Task: estimate the DFT-PBE result for Lu2ScIn9 (space group P-3m1) ((11-20)-plane biaxial strain: -0.8%) (remark: doubtful).
Answer: energy relative to the unstrained cell 1.088 meV/atom

Task: estimate the DFT-PBEsol result for HfZr3Nb2N6 (space group P3m1) ((0001)-plane biaxial strain: -1%) (remark: doubtful).
Answer: energy relative to the unstrained cell 3.571 meV/atom

Task: estimate the CHGNet 0.3.0 (machine-learned potential) result for Sr2RuO2S2 (space group I4/mmm) ((110)-plane biaxial strain: -0.75%).
Answer: energy relative to the unstrained cell 0.722 meV/atom and mean in-plane stress, positive in tension -0.876 GPa

Q: What does MACE-MPA-0 (machine-learned potential) give for FeAg (space group R-3m) (+0.8% biaxial strain in the (10-10) plane)?
A: The energy relative to the unstrained cell is 0.978 meV/atom and the mean in-plane stress, positive in tension is 1.271 GPa.

Task: estimate the MACE-MPA-0 (machine-learned potential) result for TaNbCo6 (space group P4/mmm) ([110]–[001] shear strain: +0.75%).
Answer: energy relative to the unstrained cell 0.314 meV/atom and shear stress 1.105 GPa

Task: estimate the DFT-PBE result for silica (space group C2) ((001)-plane biaxial strain: +0.75%).
Answer: energy relative to the unstrained cell 0.582 meV/atom and mean in-plane stress, positive in tension 0.902 GPa

Task: estimate the DFT-PBEsol result for BaPbTi2O6 (space group Amm2) ((001)-plane biaxial strain: +1.5%).
Answer: energy relative to the unstrained cell 5.463 meV/atom and mean in-plane stress, positive in tension 4.792 GPa

Q: What does MACE-MPA-0+D3(BJ) (machine-learned potential) give for Cu2CdSnO4 (space group C2/m) (+2% biaxial strain in the (001) plane, other dimensions held)?
A: The energy relative to the unstrained cell is 9.647 meV/atom and the mean in-plane stress, positive in tension is 5.171 GPa.

Task: estimate the SevenNet-l3i5 (machine-learned potential) result for gallium antimonide ((001)-plane biaxial strain: +1%).
Answer: energy relative to the unstrained cell 0.806 meV/atom and mean in-plane stress, positive in tension 0.439 GPa

Q: What does DFT-PBEsol give for Cs2Pb2Br5I (space group Cmmm) ((010)-plane biaxial strain: -0.8%)?
A: The energy relative to the unstrained cell is 0.988 meV/atom and the mean in-plane stress, positive in tension is -0.446 GPa.

Q: What does CHGNet 0.3.0 (machine-learned potential) give for In3Al2As2Sb3 (space group Imm2) ([010]–[100] shear strain: +4.5%)?
A: The energy relative to the unstrained cell is 0.402 meV/atom and the shear stress is 0.092 GPa.

Task: estimate the SevenNet-0 (machine-learned potential) result for RuCo3Si8 (space group R-3m) (-1.2% biaxial strain in the (0001) plane).
Answer: energy relative to the unstrained cell 1.247 meV/atom and mean in-plane stress, positive in tension -1.287 GPa

Q: What does DFT (LDA) give for FeMoPBi (space group P3m1) ([0001]–[1-100] shear strain: +3.38%) (remark: doubtful)?
A: The energy relative to the unstrained cell is 5.508 meV/atom and the shear stress is 3.267 GPa.

Q: What does DFT (LDA) give for Tl4Ga4S3Se5 (space group P3m1) ((0001)-plane biaxial strain: +1%)?
A: The energy relative to the unstrained cell is 1.326 meV/atom and the mean in-plane stress, positive in tension is 0.831 GPa.

Task: estimate the DFT-PBEsol result for monoclinic nickel diphosphide ((100)-plane biaxial strain: -0.8%).
Answer: energy relative to the unstrained cell 2.536 meV/atom and mean in-plane stress, positive in tension -3.541 GPa

Q: What does SevenNet-l3i5 (machine-learned potential) give for Ta2NbSi6 (space group C222) (+2% biaxial strain in the (001) plane, other dimensions held)?
A: The energy relative to the unstrained cell is 12.81 meV/atom and the mean in-plane stress, positive in tension is 6.507 GPa.

Task: estimate the DFT-PBE result for Pb2SnTiO6 (space group Pmm2) (+1.6% biaxial strain in the (001) plane).
Answer: energy relative to the unstrained cell 3.173 meV/atom and mean in-plane stress, positive in tension 1.680 GPa

Q: What does DFT-PBE give for SnSi2C3 (space group P3m1) ((0001)-plane biaxial strain: -1%)?
A: The energy relative to the unstrained cell is 3.376 meV/atom and the mean in-plane stress, positive in tension is -4.238 GPa.

Task: estimate the DFT-PBEsol result for an isolated sheet of Sn2SO (ε_biax = +1% in plane).
Answer: energy relative to the unstrained cell 0.758 meV/atom and mean in-plane stress, positive in tension 0.392 N/m

Q: What does MACE-MPA-0 (machine-learned potential) give for VFeN2 (space group P-4m2) (-1% uniaxial strain along [100])?
A: The energy relative to the unstrained cell is 0.422 meV/atom and the uniaxial stress, positive in tension is -1.386 GPa.

Task: estimate the SevenNet-l3i5 (machine-learned potential) result for InGa2Al3P6 (space group Cm) ([001] axis strained uniaxially by +0.8%).
Answer: energy relative to the unstrained cell 0.305 meV/atom and uniaxial stress, positive in tension 0.569 GPa

Q: What does MACE-MPA-0 (machine-learned potential) give for YNbN2S (space group P-6m2) (+1% axial strain along [0001] at fixed cross-section)?
A: The energy relative to the unstrained cell is 0.930 meV/atom and the uniaxial stress, positive in tension is 1.921 GPa.

Task: estimate the PET-OMat-S (machine-learned potential) result for Fe2CoNi (space group Pmmm) (-1% biaxial strain in the (001) plane).
Answer: energy relative to the unstrained cell 3.037 meV/atom and mean in-plane stress, positive in tension -4.761 GPa

Q: What does DFT-PBEsol give for MgPbZr2S6 (space group Pmm2) ((100)-plane biaxial strain: +0.5%)?
A: The energy relative to the unstrained cell is 0.295 meV/atom and the mean in-plane stress, positive in tension is 0.353 GPa.

Q: What does MACE-MPA-0 (machine-learned potential) give for LaRu3Si2 (space group P6/mmm) ([0001] axis strained uniaxially by +3%)?
A: The energy relative to the unstrained cell is 4.386 meV/atom and the uniaxial stress, positive in tension is 2.697 GPa.

Q: What does PBE+D3(BJ) give for O1-NiO2 (space group P-3m1) (-0.75% biaxial strain in the (0001) plane)?
A: The energy relative to the unstrained cell is 1.483 meV/atom and the mean in-plane stress, positive in tension is -2.952 GPa.

Q: What does DFT-PBEsol give for Na2CaOF2 (space group P4/mmm) ((001)-plane biaxial strain: -0.5%)?
A: The energy relative to the unstrained cell is 0.454 meV/atom and the mean in-plane stress, positive in tension is -0.545 GPa.

Q: What does DFT-PBEsol give for Ca2Pb3Sn3 (space group P-4m2) ((001) biaxial strain, ε_∥ = +1.5%, ε_⊥ = 0)?
A: The energy relative to the unstrained cell is 3.540 meV/atom and the mean in-plane stress, positive in tension is 1.404 GPa.

Task: estimate the DFT-PBEsol result for Hf5Co4Ni (space group P4/mmm) ((001)-plane biaxial strain: +3%) (remark: doubtful).
Answer: energy relative to the unstrained cell 22.15 meV/atom

Q: What does DFT-PBEsol give for B1 calcium selenide ([001]–[110] shear strain: +1.12%)?
A: The energy relative to the unstrained cell is 0.266 meV/atom and the shear stress is 0.303 GPa.

Q: What does PET-OMat-S (machine-learned potential) give for w-BN (space group P63mc) (+1.6% biaxial strain in the (10-10) plane, other dimensions held)?
A: The energy relative to the unstrained cell is 9.052 meV/atom and the mean in-plane stress, positive in tension is 14.69 GPa.

Q: What does DFT-PBE give for Al6SiGe (space group P-6m2) (-1.5% uniaxial strain along [1-100]) (remark: doubtful)?
A: The energy relative to the unstrained cell is 1.419 meV/atom.